Formula & Symmetry & System & Theory & Mean radial displacement of the defect's first coordination shell (positive outward) [angstrom] & Maximum atomic displacement in the host lattice [angstrom] \\
\hline
ordered Ga0.5Al0.5As & P3m1 & Al_As⁰ (next to 3 Al and 1 Ga), (0001)-oriented, in-plane biaxial strain of -0.8%, supercell size 36 atoms & DFT (PBEsol) & 0.068 & 0.124 \\
Al3SbAs2 & P3m1 & v_Sb⁰, periodic cell with 24 atoms & DFT (PBEsol) & -0.246 & 0.450 \\
ordered Sn0.0625Ge0.0625Si0.875 & P-42m & v_Si⁰ (site 5 of 5), periodic cell with 32 atoms & DFT (PBEsol) & -0.181 & 0.196 \\
perovskite KMgF3 & - & v_Mg⁰, periodic cell with 40 atoms & DFT (r2SCAN) & 0.078 & 0.091 \\
zinc zirconium oxide (ZnZrO3) & R3c & Zr_Zn⁰, periodic cell with 40 atoms & DFT (PBEsol) & -0.011 & 0.101 \\
gallium aluminum antimonide (GaAl2Sb3) & P3m1 & v_Al⁰ (site 1 of 2), periodic cell with 24 atoms & DFT (PBE) & -0.262 & 0.351 \\
GeSi2C2Sn & I-4m2 & v_C⁰, periodic cell with 30 atoms & DFT (r2SCAN) & -0.059 & 0.310 \\
ordered Ge0.625Si0.375 & R3m & v_Ge⁰ (site 4 of 10), periodic cell with 48 atoms & DFT (PBEsol) & -0.397 & 0.561 \\
thorium cerium oxide (Th2CeO6) & Immm & v_Th⁰, periodic cell with 36 atoms & DFT (PBEsol) & 0.155 & 0.163 \\
SnGe2SeTe2 & P3m1 & v_Ge⁰ (next to 3 Se and 3 Te), periodic cell with 24 atoms & rev-vdW-DF2 & -0.008 & 0.504 \\
Li2MnV3O8 & R3 & neutral O vacancy (next to 1 Mn and 3 V), 28-atom cell & DFT (PBE) & -0.020 & 0.088 \\
cadmium tin fluoride (CdSnF6) & R-3 & v_Cd⁰, periodic cell with 32 atoms & DFT (PBE) & 0.165 & 0.233 \\
C15 ZrV2 & Fd-3m & neutral V vacancy, 24-atom cell & DFT (r2SCAN) & -0.118 & 0.146 \\
hafnium titanium nitride (HfTi2N3) & Immm & v_N⁰ (site 1 of 2), periodic cell with 30 atoms & DFT (PBE) & 0.061 & 0.084 \\
copper indium gallium oxide (Cu2InGaO4) & P-3m1 & v_In⁰, periodic cell with 32 atoms & DFT (PBEsol) & 0.121 & 0.229 \\
TiNbCN & R3m & neutral C-on-N antisite, 28-atom cell & DFT (PBE) & -0.030 & 0.039 \\
cuprite (Cu2O) & - & v_Cu⁰, periodic cell with 24 atoms & DFT (PBEsol) & -0.164 & 0.164 \\
ordered Si2.5Ge0.5N4 & Pm & v_N⁰ (site 5 of 8), periodic cell with 28 atoms & DFT (PBE) & -0.096 & 0.202 \\
AlBNP & P3m1 & v_B⁰, periodic cell with 36 atoms & PBE+D3(BJ) & -0.068 & 0.405 \\
AgAuO & Cmme & neutral O vacancy, 24-atom cell & DFT (PBEsol) & -0.383 & 0.526 \\
HgP4 & P21/c & neutral P vacancy (next to 2 P), 40-atom cell & DFT (r2SCAN) & -0.203 & 0.753 \\
GeHf3O8 & C2 & v_O⁰ (site 2 of 4), periodic cell with 24 atoms & DFT (PBE) & -0.173 & 0.196 \\
WGeSi & I4mm & neutral Ge vacancy, 27-atom cell & DFT (PBEsol) & -0.036 & 0.220 \\
ilmenite-type MnNiO3 & R-3 & v_Mn⁰, periodic cell with 40 atoms & DFT (r2SCAN) & 0.165 & 0.303 \\